Calculated properties

GGA-PBEsol predicts that cubic calcium thioaluminate (space group #227) has a m_e* of 0.51 m₀.
LDA gives orthorhombic B₄N₃Sb (space group #44) (remark: doubtful: it includes the strain energy of another functional's geometry) an E_f of -0.10 eV/atom.
LDA predicts that MgIn3 (space group P4/mmm) (started as Cmmm) has a C33 of 65.59 GPa, a C44 of 11.41 GPa, a relative energy vs. the P4/mmm polymorph of 0.00 meV/atom, a Poisson's ratio (Voigt–Reuss–Hill average) of 0.384, a polycrystalline P-wave velocity of 3.087 km/s and a polycrystalline transverse sound velocity of 1.340 km/s.
GFN1-xTB (tight binding) gives rhombohedral Ga₄Al₃P₇ (space group #160) (remark: without LO-TO splitting) a highest Γ-point phonon frequency of 404 1/cm.
GGA-PBEsol gives orthorhombic K₂CoTiO₄ (space group #25) (at 12 GPa) (remark: doubtful) a mean density of states in a window of roughly ±0.2 eV centred on E_F of 0.153 states/eV per atom, a spin polarization ratio near the Fermi energy of 0.72 % and a highest spin moment of any atom of 0.239 Bohr magnetons.
r²SCAN predicts that CaHf2O5 (space group Cmcm) (on the lattice of CaTi2O5) has an average nearest-neighbor distance of 2.064 angstrom and an average distance from the Hf site to the atoms in its nearest-neighbour shell of 1.983 angstrom.
PET-OMAD-S (machine-learned potential) gives monoclinic Sn₃GePb₃ (space group #8) a bulk modulus of 36 GPa.
GGA-PBEsol predicts that tetragonal scandium orthoaluminate (space group #140) has an E_f of -3.28 eV/atom.